Calculated properties

At the PET-MAD-S 1.6+D3(BJ) (machine-learned potential) level, Ba3Si4 [P4_2/mnm, No. 136] (+1.5% equibiaxial strain in (110), other strain components zero) shows an energy relative to the unstrained structure of 3.898 meV per atom and a direction-averaged in-plane stress σ_ip (positive for tension) of 1.347 GPa.

According to SevenNet-0 (machine-learned potential), InGa4Al3N8 [Cm, No. 8] (+3% strain along [001], no Poisson relaxation) has an energy relative to the unstrained structure of 9.954 meV per atom and a σ_uniaxial (tensile > 0) of 8.871 GPa.